DFT results

At the PBEsol level, a neutral N vacancy in Hf2CN (space group R-3m) (28-atom cell) shows a density of states within about 0.4 eV of the Fermi level of 0.217 states/eV per atom. According to r2SCAN+D3(BJ), Se₂SnTe₂Ti (space group Pm) has a density of states within about 0.4 eV of the Fermi level of 0.356 states/eV per atom. According to r2SCAN+rVV10, a vanadium dopant on a Zr site in ordered Zr₀.₂₅Ti₀.₇₅N (space group Pm-3m) (substitution level 1/4) has a density of states within about 0.4 eV of the Fermi level of 0.425 states/eV per atom. At the PBE level, a Zn dopant on a Mn site in FeMn (space group Pm-3m) (dopant: Zn, 6.25%) (remark: doubtful: the average over energy may be far from the value at the Fermi level itself, and can even change the other way) shows a density of states within about 0.4 eV of the Fermi level of 1.327 states/eV per atom.